First-principles data

1. additional O atom in a-VN, begun with parallel moments, in one cell, at the most stable site, with nearby atoms V 1.92, V 1.95, V 2.00, V 2.08 Å away: PBEsol (remark: a learned potential made the glass) partial charge on oxygen from Bader analysis -1.11 e, partial atomic volume Ω_O (rough estimate) 4.3 Å3, O-induced change in total cell magnetization -0.01 Bohr magnetons, displacement of the most displaced host atom (N) 1.27 Å
2. gaseous In(SiH3), name: (silyl)indium: G0W0@ωB97X-D3(BJ)//ωB97X-D3(BJ) (remark: not checked against measurements) binding energy of occupied level 2, counted from the highest, with levels of like energy grouped 11.8 eV, binding energy of occupied level 3, counted from the highest, with levels of like energy grouped 12.1 eV, binding energy of occupied level 4, counted from the highest, with levels of like energy grouped 17.0 eV, binding energy of occupied level 5, counted from the highest, with levels of like energy grouped 24.5 eV